Calculated properties

A surface Ru atom (bonded to H and 9 Ru, and to C of the adsorbate; level with the adsorbate-free surface's top heavy atom; one of 2 alike) beside intact adsorbed Ta(NMe2)5 on clean (0001) surface of ruthenium (coverage = 0.99/nm2) was studied in PBEsol ΔSCF on r²SCAN+rVV10 geometries (remark: its lab check passed, but had no case like this; at best metastable, as a reacted form is lower), where its Fermi-referenced Ru 3d5/2 XPS binding energy calibrated to a single measured peak equals 279.74 eV and its ΔBE(Ru 3d5/2) vs. the substrate peak equals -0.26 eV.